{"formula": "hexagonal KRb2As", "sg": "P63/mmc", "xc": "SevenNet-0 (machine-learned potential)", "elastic stiffness coefficient c44 [GPa]": 7.93, "polycrystalline Poisson's ratio ν (Hill average)": 0.242, "longitudinal acoustic velocity (polycrystalline average) [km s⁻¹]": 2.758, "transverse acoustic velocity v_T in polycrystalline form [km s⁻¹]": 1.609, "θ_D from elastic constants [K]": 152.4}
{"formula": "BaSrPBr", "sg": "R3m", "xc": "PET-OMat-S+D3(BJ) (machine-learned potential)", "elastic stiffness coefficient c44 [GPa]": 18.74, "polycrystalline Poisson's ratio ν (Hill average)": 0.257, "longitudinal acoustic velocity (polycrystalline average) [km s⁻¹]": 3.582, "transverse acoustic velocity v_T in polycrystalline form [km s⁻¹]": 2.049, "θ_D from elastic constants [K]": 209.7}
{"formula": "PtAu4Ag4", "sg": "I4/mmm", "xc": "EAM (force field)", "elastic stiffness coefficient c44 [GPa]": 51.61, "polycrystalline Poisson's ratio ν (Hill average)": 0.390, "longitudinal acoustic velocity (polycrystalline average) [km s⁻¹]": 3.530, "transverse acoustic velocity v_T in polycrystalline form [km s⁻¹]": 1.502, "θ_D from elastic constants [K]": 198.7}
{"formula": "rhombohedral NiPd2Ge4", "sg": "R-3m", "xc": "PET-OMat-S (machine-learned potential)", "elastic stiffness coefficient c44 [GPa]": 40.00, "polycrystalline Poisson's ratio ν (Hill average)": 0.382, "longitudinal acoustic velocity (polycrystalline average) [km s⁻¹]": 4.225, "transverse acoustic velocity v_T in polycrystalline form [km s⁻¹]": 1.849, "θ_D from elastic constants [K]": 241.9}
{"formula": "tetragonal DyLiCs2Br6", "sg": "P4/mmm", "xc": "PET-OMat-S (machine-learned potential)", "elastic stiffness coefficient c44 [GPa]": 9.80, "maximum phonon frequency at Γ (simulation cell) [cm-1]": 185.6, "polycrystalline Poisson's ratio ν (Hill average)": 0.255, "longitudinal acoustic velocity (polycrystalline average) [km s⁻¹]": 2.535, "transverse acoustic velocity v_T in polycrystalline form [km s⁻¹]": 1.454, "θ_D from elastic constants [K]": 145.7}
{"formula": "tetragonal NiPtCo2Fe6", "sg": "P4mm", "xc": "EAM (force field)", "remark": "doubtful: it relaxed to a cell whose proportions differ from the given one's by over 8%", "elastic stiffness coefficient c44 [GPa]": 121.5, "polycrystalline Poisson's ratio ν (Hill average)": 0.331}
{"formula": "trigonal AlK2F6", "sg": "P-3m1", "xc": "PET-MAD-S 1.6 (machine-learned potential)", "elastic stiffness coefficient c44 [GPa]": 15.57, "polycrystalline Poisson's ratio ν (Hill average)": 0.300, "longitudinal acoustic velocity (polycrystalline average) [km s⁻¹]": 4.445, "transverse acoustic velocity v_T in polycrystalline form [km s⁻¹]": 2.374, "θ_D from elastic constants [K]": 330.2}
{"formula": "tetragonal Al4Ti2Hf", "sg": "I4/mmm", "xc": "PET-OMAD-S (machine-learned potential)", "elastic stiffness coefficient c44 [GPa]": 65.70, "polycrystalline Poisson's ratio ν (Hill average)": 0.242, "longitudinal acoustic velocity (polycrystalline average) [km s⁻¹]": 5.905, "transverse acoustic velocity v_T in polycrystalline form [km s⁻¹]": 3.446, "θ_D from elastic constants [K]": 445.1}
{"formula": "PtAg8", "sg": "I4/mmm", "xc": "PET-OMAD-S (machine-learned potential)", "elastic stiffness coefficient c44 [GPa]": 57.27, "polycrystalline Poisson's ratio ν (Hill average)": 0.349, "longitudinal acoustic velocity (polycrystalline average) [km s⁻¹]": 3.922, "transverse acoustic velocity v_T in polycrystalline form [km s⁻¹]": 1.887, "θ_D from elastic constants [K]": 248.8}
{"formula": "tetragonal Mo4V5", "sg": "I4/mmm", "xc": "MACE-MPA-0 (machine-learned potential)", "elastic stiffness coefficient c44 [GPa]": 41.02, "polycrystalline Poisson's ratio ν (Hill average)": 0.377, "longitudinal acoustic velocity (polycrystalline average) [km s⁻¹]": 6.413, "transverse acoustic velocity v_T in polycrystalline form [km s⁻¹]": 2.855, "θ_D from elastic constants [K]": 393.1}
{"formula": "trigonal Ga2ZnPd2Y", "sg": "P-3m1", "xc": "PET-OMat-S (machine-learned potential)", "elastic stiffness coefficient c44 [GPa]": 36.10, "polycrystalline Poisson's ratio ν (Hill average)": 0.365, "longitudinal acoustic velocity (polycrystalline average) [km s⁻¹]": 4.128, "transverse acoustic velocity v_T in polycrystalline form [km s⁻¹]": 1.902, "θ_D from elastic constants [K]": 243.8}
{"formula": "tetragonal Pd3Zr", "sg": "I4/mmm", "xc": "PET-OMat-S (machine-learned potential)", "elastic stiffness coefficient c44 [GPa]": 86.23, "polycrystalline Poisson's ratio ν (Hill average)": 0.324, "longitudinal acoustic velocity (polycrystalline average) [km s⁻¹]": 4.895, "transverse acoustic velocity v_T in polycrystalline form [km s⁻¹]": 2.498, "θ_D from elastic constants [K]": 327.5}